Simulation summary

r2SCAN predicts that BaCu2In [R-3m] has a lattice constant a of 4.520 Å and a lattice constant c of 17.06 Å.
r2SCAN gives a (001) slab of Ag4O5Te [I4/m] (7.8 Å thick film) an ionization energy of 5.79 eV.